crystal	symmetry	system	functional	remark	site spin magnetisation (Voronoi-cell integration) [electrons]
monoclinic HfO2	P21/c	Sn on Hf's site, charge +1, spin 1/2, about C1 symmetry, nucleus: Sn with 7 O at 2.03 to 2.33 Å, part of the defect, 2.16 Å from the atom with the most spin	PBEsol on HSE06 geometries	-	-0.004
4H-SiC	-	O–vacancy complex (O_C–v_Si), 4H polytype, charge 0, spin 1, on the hexagonal site of C and the quasi-cubic site of Si, about Cs symmetry, nucleus: Si with 4 C at 1.84 to 1.90 Å, 1.84 Å from the atom with the most spin, mean of 2 alike	r²SCAN on HSE06 geometries	-	0.013
low quartz (SiO2)	-	Si-site Al (Al_Si), charge 0, spin 1/2, about C1 symmetry, nucleus: Si with 4 O at 1.60 to 1.62 Å, 3.99 Å from the atom with the most spin	PBEsol on HSE06 geometries	HSE06, which gave the structure, may spread the hole too far	-0.001
sinoite (Si2N2O)	-	F–H complex (F_O–H_i), charge -1, spin 1/2, about Cs symmetry, nucleus: Si with 1 H at 1.76 Å, 3 N at 1.79 to 1.81 Å, 1 F at 1.90 Å and 1 Si at 2.47 Å, with the most spin, mean of 2 alike	DD-PBE0 on HSE06 geometries	this charge is never the stable one	0.244